DFT results

| formula | system | method | remark | mean energy of segregation per solute atom from its most stable position in bulk NiAl (negative if exothermic) [eV] |
|---|---|---|---|---|
| sulfur at an asymmetric Σ75 (3 -4 0)/(2 -11 10) grain boundary with a misorientation of 52.2° in CsCl-type NiAl | lowest arrangement found, 3.25 solute atoms per nm² | RPBE | not checked against measurements; the solute changed the boundary's structure | -4.01 |